Computed values

Task: estimate the HSE06-D3(BJ)//r²SCAN+rVV10 result for the reaction HfH2* + Cl* + H2(g) → HfH3* + HCl(g) at a top Hf atom (originally bonded to 4 O and 3 Cl) on Cl-terminated (-111) surface of monoclinic HfO2 with 9.2 Cl atoms per nm² (1.31 nm² surface cell) (remark: not checked against measurements; includes the strain of a crowded layer; may include a rearrangement of the surface).
Answer: reaction energy of the ligand's uptake 0.20 eV

Q: What does rev-vdW-DF2//r²SCAN+rVV10 give for the reaction AlH2* + F* + SiH4(g) → AlH3* + SiH3F(g) at a top Al atom (originally bonded to 3 O and 3 F) on fluorinated α-Al2O3(0001), with 15.3 F per nm² (1.37 nm² cell) (remark: not checked against measurements)?
A: The reaction energy of the ligand's uptake is 0.91 eV.

Task: estimate the rev-vdW-DF2//r²SCAN+rVV10 result for the reaction Al* + F* + C2H6(g) → Al(C2H5)* + HF(g) at a top Al atom (originally bonded to 5 F) on amorphous AlF3 (1.39 nm² surface cell) (remark: not checked against measurements; one site of one small amorphous model).
Answer: reaction energy of the ligand's uptake 1.86 eV